First-principles data

1. VAsO5 [P21/c]: r2SCAN largest spin moment on one atom 0.000 μB